Computed values

Q: What does DFT-HSE06 give for monoclinic InHg₂AgTeSe₃ (Cm, monoclinic)?
A: The ΔE_mix vs. I-42m AgHg₂InSe₄ and I-42m AgHg₂InTe₄ is 6.226 meV per atom.